DFT results

According to DFT-HSE06, the (001) surface of Ca2Pd2In3 (space group C2/m) (13.6-Å-thick slab) (remark: doubtful: it includes the strain energy of another functional's geometry) has a γ_surf of 1.09 J/m2.